Calculated properties

Hf2FeIr2CoGa2 (space group P-4m2)
functional: PBEsol+DMFT
largest paramagnetic-state d-shell local moment at long times: 0.671 μ_B
highest instantaneous on-site magnetic moment of the d electrons: 1.730 μ_B

Ni3AuSb8 (space group R-3), neutral Sb-on-Ni antisite, 48-atom simulation cell
functional: DFT (PBEsol)
density of electronic states g(E) within roughly 0.4 eV on either side of the Fermi level: 0.410 states/eV per atom